DFT results

With HSE06 on r2SCAN geometries, we obtain for P63mc 4H-SiC with 2.78% Cd occupancy of the C sublattice (1.3×10²¹ cm⁻³) (ordered array of neutral impurities on hexagonal (h) sites, 4 nearest-neighbor Si, pure host's r2SCAN lattice, local symmetry 3m, spin-orbit coupling neglected) (remark: not checked against measurements; another form is close in energy, and other methods may prefer it) a calculated lowest min.-spin in-gap IB mean energy, E − E$_{VBM}$ of 1.85 eV, a calculated low-energy edge of the first minority-channel impurity band in the forbidden gap, referenced to the valence band edge of 1.68 eV, a calculated minority-spin lowest impurity band in the gap, top above the valence band maximum of 1.87 eV, a fractional occupancy of the lowest in-gap impurity band in the minority spin channel of 100 %, a Cd contribution to the lowest impurity band within the band gap, minority-spin channel of 28 % and a contribution from atoms neighbouring the Cd impurity to the lowest-lying minority-spin defect band in the gap of 29 %. With HSE06 on r2SCAN geometries, we obtain for an O atom (bonded to 2 Ga and 2 Zn; 2.80 Å from the defect) at an O vacancy holding one H (charge -1; as H on metal; the missing O was bonded to 2 Ga and 2 Zn; nearest metals Ga at 1.7 Å, Zn at 2.1 Å, Ga at 2.3 Å, Zn at 2.4 Å and Zn at 2.8 Å) in amorphous Ga-Zn-O with Ga:Zn = 1:1 (remark: such values missed their lab check; a learned potential made the glass; it may ionize in a larger cell; metals trap two of the electrons) a ¹⁷O quadrupolar coupling constant C_Q of 3.16 MHz. With r2SCAN+rVV10, we obtain for aluminum and phosphorus co-doped tetragonal-phase HfO$_{2}$ (P42/nmc), at 9.38% and 9.38% of cation sites, respectively (0 GPa, Hf$_{26}$Al$_{3}$P$_{3}$O$_{64}$ quasirandom supercell, single configuration) (remark: the tetragonal cell is distorted, and is tetragonal only on average) a cell volume normalised by the number of cation sites of 32.50 Å3. Calculations on the reaction Ti(CH3)2Cp2* → Ti(CH2)(CH3)Cp2* + H* on Si-terminated C54-TiSi2(111) precovered with 8.8 Si per nm² (simulation cell of 1.82 nm² in the surface plane) with harmonic transition-state theory on r2SCAN+rVV10//rev-vdW-DF2 (remark: the same calculation in rev-vdW-DF2 missed its lab check on clean surfaces' barriers; a pose with a barely broken bond is lower; an adsorbed state may be short-lived; the search may have missed a lower arrangement of the layer; only an estimate, as no saddle converged; may be too fast, as any rise to the separated fragments isn't counted) yield a log10 of the rate constant of the forward reaction in s⁻¹ at 200 °C of 8.1, a log10 of the rate constant of the forward reaction in s⁻¹ at 300 °C of 8.7 and a log10 of the rate constant of the forward reaction in s⁻¹ at 400 °C of 9.1. With DFT (r2SCAN), we obtain for an O vacancy (charge 0) in a-InGaZnO (In:Ga:Zn = 1:3:6) (remark: not checked against measurements; a learned potential made the glass; with the core hole its sign may differ; some sites may ionize in a larger cell; some sites include a lasting rearrangement of the glass) a site-averaged initial-state chemical shift of the O 1s binding energy (mean for neighbouring O atoms up to 4 Å from the defect, relative to their own defect-free values, 33 defect sites) of 0.00 eV, an initial-state ΔE$_{B}$(O 1s) (mean for the defect's O neighbors within 4 Å, referenced to the same atoms in the defect-free cell, lowest of 33 sites) of -0.21 eV, an initial-state O 1s ⟨E$_{B}$(with defect) − E$_{B}$(without defect)⟩ over the same O atoms within 4 Å of the defect (maximum of 33 sites) of 0.14 eV and a scatter (1σ) of the initial-state O 1s binding-energy shift among 33 sites, each averaged over the O within 4 Å of the defect, relative to the same atoms without it of 0.07 eV. Calculations on the etch step (*Ge)(*Si)(*SiF)GeF + HF(g) → (*Ge)(*Si)GeF2 + *SiHF (HF breaking the Ge-Si dimer bond) on dimerized Si$_{0.5}$Ge$_{0.5}$(100)-(2×1) with all dimer atoms singly capped by fluorine (initial d(Ge–F) = 1.75 Å, d(Ge–Si) = 2.40 and 2.47 Å, d(Ge–Ge) = 2.44 Å at the reacting Ge, cleaved bond 2.47 Å, cell area 1.22 nm²) with r2SCAN+rVV10 (remark: one random arrangement of the alloy) yield a r(Ge–F) (newly formed bond, product) of 1.74 Å and a r(Si–H) (newly formed bond, product) of 1.48 Å. With DFT (r2SCAN), we obtain for nitrogen replacing oxygen in cubic Y$_{2}$O$_{3}$ (total magnetic moment 1 μB for q = +4 and 2 μB for q = +3, metastable configuration at q = +3) (remark: it has rearranged away from the named sites; one charge is never the lowest (negative U); a lower electronic state was found; the host also self-traps holes; such values missed their lab check) a PL band width W(0 K) for hole capture by the +3 state of 0.47 eV. With HSE06-D3(BJ)//r2SCAN+rVV10, we obtain for the reaction Mn* + 2 Cl* + PEt3(g) → Mn vacancy + MnCl2(PEt3)(g) at a top Mn atom (originally bonded to 5 Cl) on (10$\bar{1}$4) MnCl$_{2}$ surface (lateral cell area of 1.58 nm²) (remark: not checked against measurements) a net reaction energy per atom removed of 1.70 eV.